Calculated properties

formula & symmetry & system & method & remark & result \\
\hline
bare amorphous InGaZnO₄ substrate & - & surface Zn atom (bonded to 3 O, and to N of the adsorbate; 1.5 Å below the adsorbate-free surface's top heavy atom) beside intact adsorbed HfCp(NMe2)3, at a coverage of 0.86/nm² & r2SCAN on r2SCAN+rVV10 geometries & one small patch, and a learned potential made the glass & Bader charge of Zn (ground state) 1.26 e; Bader charge of Zn (with the core hole, counting its charge) 1.83 e \\
bixbyite In2O3 & Ia-3 & N on O's site next to Si on In's site, charge +3, spin 1/2, on the In site with 6 O at a mean 2.19 Å, about C1 symmetry, nucleus: O with 1 N at 1.36 Å and 2 In at 2.31 to 2.35 Å, 1.36 Å from the atom with the most spin & hybrid DFT (HSE06) & - & isotropic ¹⁷O hyperfine coupling a -21.4 MHz; axial ¹⁷O hyperfine coupling b (A∥ = a + 2b) -35.5 MHz; quadrupole coupling eQVzz/h of ¹⁷O -11.4 MHz; field-gradient asymmetry η 0.75; net spin on the atom (in its Voronoi cell) 0.196 electrons; net s spin on the atom (in its PAW sphere) 0.004 electrons \\
As substituting for Si at the Σ7 (321)[-111] symmetric tilt grain boundary in diamond-cubic Si & - & substituting for Si 0.9 Å from the boundary plane, charge +1, one solute atom per 1.66 nm² & DFT (r2SCAN) & not checked against measurements; no finite-size charge correction & segregation energy from a substitutional site in bulk Si (negative if bound) -0.15 eV \\
dissociation of adsorbed SiBr₂N(CH₃)₂ into SiBrN(CH₃)₂* and Br* on Si-terminated Mo₃Si(110) & - & - & rev-vdW-DF2 & not checked against measurements & reaction energy (each species adsorbed separately) -0.10 eV \\
gas-phase EI fragmentation pathway Ir(CO)₃ + e⁻ → [Ir(CO)₂]⁺ + CO + 2e⁻ & - & - & r2SCAN-D4//ωB97X-D3(BJ) & not checked against measurements; a ground state's spin is unsure & thermochemical threshold energy at 0 K 10.33 eV \\
amorphous Ga₂O₃ (a-Ga₂O₃) & - & O atom (bonded to 3 Ga at 1.82 to 1.98 Å), pristine, quenched model 3 & LAK on r2SCAN geometries & such values missed their lab check; a learned potential made the glass & quadrupole coupling C_Q of ¹⁷O 4.81 MHz \\
phosphosilicate glass with one P to eight Si (modelled as Si32P4O74) & - & one Cl2 molecule & PBE0-D3(BJ) on r2SCAN+rVV10 geometries & not checked against measurements; the glass is a bond-switching model; in some cells what the saddle joins is unconfirmed, or the top is approximate, as no saddle converged, or the gas only turns or shifts at the saddle & barrier to permeation (highest point of the easiest path through the glass, relative to the free gas, median over 5 cells) 1.50 eV; barrier to diffusion (highest point of the easiest path through the glass, relative to the lowest site, median over 5 cells) 1.59 eV \\
the gas-phase reaction TiCl3(OiPr) → TiHCl3 + Me2CO & - & - & r2SCAN-D4//PBE0-D3(BJ) & not checked against measurements & reaction enthalpy at 298 K 253.4 kJ/mol \\
polar orthorhombic (Pca21) HfO2 with Ca on 3.12% of the cation sites and compensating vacancies on 1.56% of the O sites & - & (111) film at +2% biaxial strain, one quasi-random Hf31CaO63 cell, uniform polarization reversal through the tetragonal structure & DFT (LDA) & the same calculation in r2SCAN+rVV10 missed its lab check; the tetragonal structure is no minimum here, so the path may pass by others; real films switch at far lower fields & intrinsic coercive field from the path's steepest slope (forward) 12.0 MV/cm; intrinsic coercive field from the path's steepest slope (backward) 9.9 MV/cm \\
4H-SiC & P63mc & As on Si's site next to interstitial H, 4H polytype, charge +1, spin 1/2, on the quasi-cubic site of Si, about Cs symmetry, nucleus: H with 1 C at 1.13 Å, part of the defect, 3.51 Å from the atom with the most spin & DD-PBE0 on HSE06 geometries & this charge is never the stable one & isotropic ¹H hyperfine coupling a 267 MHz; axial ¹H hyperfine coupling b (A∥ = a + 2b) 2.15 MHz; net spin on the atom (in its Voronoi cell) 0.114 electrons \\
reaction POBr₂⁺(g) → POBr⁺(g) + Br(g) & - & - & ωB97M-V//ωB97X-D3(BJ) & not checked against measurements & dissociation energy at 0 K 3.02 eV \\
aniline adsorbed on Mo(110), with half a layer of O in threefold hollows (2×1) & - & coverage 0.89 per nm², intact & r2SCAN+rVV10 & - & deformation energy of the surface 0.21 eV; deformation energy of the adsorbate 0.06 eV; interaction energy of the deformed adsorbate and surface -1.65 eV; nonlocal dispersion term of the adsorption energy -0.56 eV \\
gas-phase reaction Si(OCH3)3(CH2CH2CH3) + Si(O)(OSiH3)3 → Si(OCH3)3(CH2CH2CH2) + Si(OH)(OSiH3)3 & - & second reactant: a molecular model of a non-bridging oxygen, which is an Si-O radical; surface modeled: silica & ωB97X-D3(BJ) & - & O-H distance (new bond in the second product) 0.96 Å; O-H Mayer bond order (new bond in the second product) 0.93; Hirshfeld charge on the O at the reaction site in the second product -0.31 e \\
fluorinated monoclinic ZrO2(-111), with 18.0 F per nm² & - & reaction Zr* + 4 F* + 3 HCOOH(g) → Zr vacancy + ZrF(HCOO)3(g) + 3 HF(g) at a top Zr atom (originally bonded to already come out onto the surface, 6.4 Å from its site, and has 6 F), in a rebuilt form of the surface, 1.33 nm² cell & rev-vdW-DF2//r2SCAN+rVV10 & r2SCAN+rVV10 missed its lab check on which materials etch; the surface has many rebuilt forms, and lower ones may exist; the surface is metastable, as it has a lower form & overall reaction energy per atom removed 2.73 eV \\
SiH₂Cl₂/AlN(101̄0), clean surface & - & coverage 1.08 per nm², reacted: split into SiH2Cl (on Al and N) and Cl (on Al), 1 Si-Cl bond opened & rev-vdW-DF2//r2SCAN+rVV10 & not checked against measurements; other products may be lower & reactive adsorption energy from the gas (negative if exothermic) -3.66 eV \\
atomic Cl adsorbed on bare TiN(100) & - & coverage 0.86 per nm² & r2SCAN+rVV10 & this method missed its lab check & adsorption energy (negative if bound) -4.22 eV; adsorption energy (against half a free Cl2 molecule) -2.91 eV \\